* AlLa$_{4}$Mg$_{3}$ in #166: r2SCAN, for the best-conducting or the mean polarisation (remark: above a zero of ε1 at 0.65 eV that is too damped to count) lowest plasmon energy (best-conducting or mean polarization) 5.00 eV
* lanthanum platinum borocarbide in #139: r2SCAN, for the best-conducting or the mean polarisation (remark: above a zero of ε1 at 1.23 eV that is too damped to count) lowest plasmon energy (best-conducting or mean polarization) 10.28 eV
* GaNb3N4 in Pm-3m, wavelength: 800, thickness: 10: PBEsol, for the best-conducting or the mean polarisation (remark: above a zero of ε1 at 3.16 eV that is too damped to count) lowest plasmon energy (best-conducting or mean polarization) 14.65 eV
* GaS$_{3}$Sc$_{4}$ in #139: r2SCAN, for the best-conducting or the mean polarisation (remark: above a zero of ε1 at 0.91 eV that is too damped to count) lowest plasmon energy (best-conducting or mean polarization) 12.30 eV
* Co$_{2}$InSc$_{6}$ in #71: r2SCAN, for the best-conducting or the mean polarisation (remark: above a zero of ε1 at 0.49 eV that is too damped to count) lowest plasmon energy (best-conducting or mean polarization) 13.22 eV
* Bi$_{2}$CoY$_{6}$ in #44: r2SCAN+rVV10, for the best-conducting or the mean polarisation lowest plasmon energy (best-conducting or mean polarization) 13.44 eV
* MoTa$_{2}$Ti in #216: r2SCAN, for the best-conducting or the mean polarisation (remark: above a zero of ε1 at 2.01 eV that is too damped to count) lowest plasmon energy (best-conducting or mean polarization) 14.52 eV
* delta-AuSn, wavelength: 1550, thickness: 10: r2SCAN, for the best-conducting or the mean polarisation lowest plasmon energy (best-conducting or mean polarization) 12.36 eV
* Al$_{3}$Zr$_{2}$ in #43: r2SCAN, for the best-conducting or the mean polarisation (remark: above a zero of ε1 at 0.94 eV that is too damped to count) lowest plasmon energy (best-conducting or mean polarization) 16.35 eV
* CoFeHo in #74: r2SCAN, for the best-conducting or the mean polarisation (remark: above a zero of ε1 at 0.60 eV that is too damped to count) lowest plasmon energy (best-conducting or mean polarization) 14.82 eV
* zirconium sulfocarbide MAX phase in #194, wavelength: 633, thickness: 10: PBEsol, for the best-conducting or the mean polarisation (remark: above a zero of ε1 at 2.61 eV that is too damped to count) lowest plasmon energy (best-conducting or mean polarization) 20.12 eV
* Pa2ZnAl3 in P63/mmc: r2SCAN, for the best-conducting or the mean polarisation (remark: above a zero of ε1 at 2.19 eV that is too damped to count) lowest plasmon energy (best-conducting or mean polarization) 15.38 eV
* Ta2Cr2C3 in C2/m: r2SCAN, for the best-conducting or the mean polarisation (remark: above a zero of ε1 at 0.29 eV that is too damped to count) lowest plasmon energy (best-conducting or mean polarization) 23.01 eV
* ordered Hf$_{0.75}$Ti$_{0.25}$N in #166: r2SCAN, for the best-conducting or the mean polarisation lowest plasmon energy (best-conducting or mean polarization) 3.35 eV
* N$_{4}$Sc$_{4}$Zr in #87, wavelength: 555, thickness: 200: PBEsol, for the best-conducting or the mean polarisation (remark: above a zero of ε1 at 2.08 eV that is too damped to count) lowest plasmon energy (best-conducting or mean polarization) 13.41 eV
* K$_{2}$S$_{6}$Sb$_{3}$ in #12, wavelength: 633, thickness: 10: r2SCAN+rVV10, for the best-conducting or the mean polarisation lowest plasmon energy (best-conducting or mean polarization) 0.76 eV
* ThZnGe2 in I4/mmm: r2SCAN+rVV10, for the best-conducting or the mean polarisation (remark: above a zero of ε1 at 0.93 eV that is too damped to count) lowest plasmon energy (best-conducting or mean polarization) 15.16 eV
* Se$_{3}$Zr$_{2}$ in #12, wavelength: 633, thickness: 10: r2SCAN, for the best-conducting or the mean polarisation (remark: above a zero of ε1 at 1.97 eV that is too damped to count) lowest plasmon energy (best-conducting or mean polarization) 19.43 eV
* ErCu4Ge2 in P42/mnm: r2SCAN, for the best-conducting or the mean polarisation (remark: above a zero of ε1 at 3.02 eV that is too damped to count) lowest plasmon energy (best-conducting or mean polarization) 16.65 eV
* TiV2Mn in Immm: r2SCAN, for the best-conducting or the mean polarisation (remark: above a zero of ε1 at 1.32 eV that is too damped to count) lowest plasmon energy (best-conducting or mean polarization) 10.50 eV
* Cd$_{15}$Na$_{2}$Sr$_{2}$ in #166: r2SCAN, for the best-conducting or the mean polarisation lowest plasmon energy (best-conducting or mean polarization) 8.32 eV
* Er4SiTe3 in Cmmm: r2SCAN, for the best-conducting or the mean polarisation (remark: above a zero of ε1 at 1.34 eV that is too damped to count) lowest plasmon energy (best-conducting or mean polarization) 16.28 eV
* Ge$_{5}$La$_{8}$Te in #82, wavelength: 633, thickness: 10: PBEsol, for the best-conducting or the mean polarisation (remark: above a zero of ε1 at 0.50 eV that is too damped to count) lowest plasmon energy (best-conducting or mean polarization) 13.03 eV
* Cu3Au-type TiZn$_{3}$: r2SCAN, for the best-conducting or the mean polarisation (remark: above a zero of ε1 at 0.48 eV that is too damped to count) lowest plasmon energy (best-conducting or mean polarization) 14.42 eV